Simulation summary

Q: What does RPBE//r2SCAN+rVV10 give for the reaction N2H4(g) + CH3* → N2H3* + CH4(g) (exchange with a surface group; the molecule's H atom bonds to the surface group's C atom, and the rest of the molecule stays on the surface) at a surface Ga atom on otherwise H-covered GaN(0001) (H on three top atoms in four, a neighbouring Ga bears H, 1.05 nm² cell) (remark: not checked against measurements)?
A: The E_a (relative to the adsorbed state) is 1.45 eV, the energy of the transition state above the separated reactants is 0.32 eV and the barrier for the back reaction of the adsorbed products is 1.14 eV.

Q: What does HSE06-D3(BJ)//r2SCAN+rVV10 give for the reaction O-H* + O-Ta(OH)4* → (O)2Ta(OH)3* + H2O (condensation; following O-H* + TaCl5 → O-TaCl4* + HCl and then O-TaCl4* + H2O → O-TaCl3(OH)* + HCl and then O-TaCl3(OH)* + H2O → O-TaCl2(OH)2* + HCl and then O-TaCl2(OH)2* + H2O → O-TaCl(OH)3* + HCl and then O-TaCl(OH)3* + H2O → O-Ta(OH)4* + HCl; the grafted Ta is bonded to one O and two OH of the surface) on hydroxylated α-Al2O3(0001) with 15.3 bridging OH per nm² (1.37 nm² cell) (remark: not checked against measurements)?
A: The activation energy is 0.54 eV, the transition-state energy relative to the adsorbed products is 0.11 eV and the overall energy barrier including desorption (largest rise from any state to a subsequent one) is 0.68 eV.

Q: What does r2SCAN+rVV10 give for the reaction NH2* + H2S → SH* + NH3 (surface group's replacement) on amorphous Si3N4 with 4.3 NH2 and 4.3 NH per nm² (1.16 nm² cell) (remark: not checked against measurements; a higher saddle may lie on the way; its edge-sharing tetrahedra may be unusually reactive; one patch of a glass that a learned potential made)?
A: The forward barrier from the adsorbed state is 0.97 eV and the ΔE_TS (vs. separated reactants) is 0.43 eV.

Task: estimate the r2SCAN+rVV10 result for the reaction In-O-H* + GaMe3 → In-O-GaMe2* + CH4 (next cycle's ligand exchange; following O-H* + InMe3 → O-InMe2* + CH4 and then O-InMe2* + H2O → O-InMe(OH)* + CH4 and then O-InMe(OH)* + H2O → O-In(OH)2* + CH4; the grafted In is bonded to one O and one OH of the surface) on low-cristobalite SiO2(101) carrying 4.9 single (Q³) SiOH groups per 100 Å² (1.63 nm² cell) (remark: this method missed its lab check on barriers; a barrierless path may exist; a higher saddle may lie on the way; the saddle covers only a later part of the step; the starting surface has a lower form).
Answer: activation barrier from the start of the path 1.58 eV and ΔE_TS (vs. separated reactants) -0.40 eV

Q: What does rev-vdW-DF2 on r2SCAN+rVV10 geometries give for the reaction Te-O + NH3 → Te-NH2 + H-O of one molecule with one Te-O bond in non-crystalline TeO2 (mean over 3 typical bonds) (remark: barely checked against measurements; a learned potential made the glass; probably about 0.2 eV too low, to judge by coupled cluster on molecules; many such bonds gave no path; at some sites the attacked bond doesn't fully break; at some sites a higher saddle may lie on the way; at some sites it includes the molecule's move from another atom, where it may react more easily)?
A: The transition-state energy above the molecule's lowest state beside the bond is 1.70 eV.

Q: What does rev-vdW-DF2//r2SCAN+rVV10 give for the reaction Si-H* + Cu(hfac)(vtms) → Si-Cu(vtms)* + Hhfac (ligand exchange on a hydrogen-ended surface; vtms = vinyltrimethylsilane) on Si(100)-(2×1) with a monolayer of hydrogen (one H on every dimerized Si) (1.18 nm² cell) (remark: not checked against measurements; crowded by its periodic images)?
A: The forward barrier from the adsorbed state is 0.92 eV, the ΔE_TS (vs. separated reactants) is 0.16 eV and the transition-state energy relative to the adsorbed products is 0.13 eV.

Task: estimate the rev-vdW-DF2//r2SCAN+rVV10 result for the reaction O-H* + SiH2(NEt2)2 → O-SiH2(NEt2)* + HNEt2 (first ligand exchange) on hydroxylated HfO2 (monoclinic) (-111), 2.3 terminal + 2.3 bridging OH/nm^2 (1.31 nm² cell) (remark: r2SCAN+rVV10 missed its lab check on barriers; a barrierless path may exist; a higher saddle may lie on the way; a lower path may exist; the reference surface relaxed to a lower form).
Answer: E_a (relative to the adsorbed state) 0.35 eV and energy of the transition state above the separated reactants -0.68 eV

Task: estimate the PBE0-D3(BJ) on r2SCAN+rVV10 geometries result for the reaction Si-Si + H2S → Si-SH + H-Si of one molecule with one Si-Si bond in amorphous hydrogenated silicon with 10 at.% hydrogen content (simulated as H12Si108) (at one 2.45 Å bond picked for a low product, with the attacked Si bonded to 1 H and 3 Si, and the leaving Si to 4 Si at angles of 109°, 119° and 122° to the bond) (remark: barely checked against measurements; a learned potential made the glass; other bonds change too; probably about 0.2 eV too low, to judge by coupled cluster on molecules).
Answer: transition-state energy above the molecule's lowest state beside the bond 1.58 eV

Task: estimate the rev-vdW-DF2//r2SCAN+rVV10 result for the reaction H(g) + Cl* → HCl(g) (abstraction by a radical) at a surface C atom on diamond(001)-2×1 with H on all other surface sites (a neighbouring C bears H, 1.01 nm² cell) (remark: r2SCAN+rVV10 missed its lab check on barriers).
Answer: E_a (relative to the adsorbed state) 0.07 eV, energy of the transition state above the separated reactants -0.02 eV, barrier for the back reaction of the adsorbed products 0.82 eV and overall energy barrier including desorption (largest rise from any state to a later one) 0.18 eV

Task: estimate the HSE06-D3(BJ)//r2SCAN+rVV10 result for the etch step (*Ge)(*Si)GeF2 + HF(g) + H2O(g) → (*Si)GeF3 + *GeH + H2O(g) (HF breaking the Ge-Ge back bond, with H2O as the proton's relay; once the site has reacted with 1 HF) on Si0.5Ge0.5(100)-(2×1), with one H on each dimer atom (at the Ge that starts bonded to F at 1.75, F at 1.77, Si at 2.39 and Ge at 2.42 Å, whose 2.42 Å bond breaks, 1.22 nm² cell) (remark: r2SCAN+rVV10 missed its lab check on barriers; one random arrangement of the alloy).
Answer: forward barrier from the adsorbed state 1.90 eV, ΔE_TS vs. isolated reactants 1.03 eV and transition-state energy relative to the adsorbed products 1.23 eV

Q: What does rev-vdW-DF2 on r2SCAN+rVV10 geometries give for the reaction Si-O + NH3 → Si-NH2 + H-O of one molecule with one Si-O bond in Si44O66 model of amorphous SiOₓ with x = 1.5 (at one 1.61 Å bond picked as typical, with the attacked Si bonded to 4 O, and the leaving O to 2 Si at an angle of 165° to the bond) (remark: barely checked against measurements; the glass is a bond-switching model; other bonds change too; probably about 0.2 eV too low, to judge by coupled cluster on molecules; includes the molecule's move from another atom, where it may react more easily)?
A: The transition-state energy above the molecule's lowest state beside the bond is 2.54 eV.

Q: What does r2SCAN+rVV10 give for the reaction H2Se(g) → SeH* + H* (dissociative adsorption; SeH goes to the Ge adatom and H to the Ge rest atom) at an adatom and the nearest rest atom (bare Ge and bare Ge) on 2×2 adatom structure of clean Ge(111) (1.66 nm² cell) (remark: this method missed its lab check on barriers)?
A: The E_a (relative to the adsorbed state) is 0.06 eV, the energy of the transition state above the separated reactants is -0.29 eV, the reverse activation energy is 1.08 eV and the overall barrier height, largest energy difference between any state and a later, higher one is 0.06 eV.

Task: estimate the RPBE//r2SCAN+rVV10 result for the reaction O-H* + ZnEt2 → O-ZnEt* + C2H6 (first ligand exchange) on hydroxylated m-ZrO2(-111) (4.5 bridging OH nm⁻²) (1.33 nm² cell) (remark: r2SCAN+rVV10 missed its lab check on barriers; a higher saddle may lie on the way; a lower path may exist).
Answer: forward barrier from the adsorbed state 0.89 eV, ΔE_TS (vs. separated reactants) 1.19 eV, transition-state energy relative to the adsorbed products 1.60 eV and overall energy barrier including desorption (largest rise from any state to a subsequent one) 1.19 eV

Task: estimate the HSE06-D3(BJ)//r2SCAN+rVV10 result for the reaction N2H4(g) → N2H3* + H* (dissociative adsorption; N2H3 goes to the Al atom and H to the N atom) at two bonded surface atoms (bare Al and bare N) on clean AlN(11-20) (1.07 nm² cell) (remark: r2SCAN+rVV10 missed its lab check on barriers).
Answer: forward barrier from the adsorbed state 1.75 eV, ΔE_TS (vs. separated reactants) -0.74 eV and reverse activation energy 1.28 eV

Task: estimate the RPBE//r2SCAN+rVV10 result for the etch step *WF5 + *F → WF6(g) (the W is an adatom, and takes F from the terrace) on W(110) with 0.9 F per nm² on its terrace (1.13 nm² cell) (remark: not checked against measurements; a higher saddle may lie on the way; its electronic state is in doubt; the initial surface has a lower form; the path was followed in a higher electronic state; the saddle may be that of another motion).
Answer: activation energy 1.71 eV

Task: estimate the r2SCAN+rVV10 result for the reaction C2H5* + H* → C2H6(g) (recombinative desorption) at a threefold atom at the trench's edge and the dimer atom that it bears (Ga-C2H5 and As-H) on otherwise pristine GaAs(001)-(2×4)β2 (2.55 nm² cell) (remark: this method missed its lab check on barriers; a higher saddle may lie on the way; the surface rearranged as it relaxed).
Answer: activation energy 1.69 eV and barrier for the back reaction of the adsorbed products 1.92 eV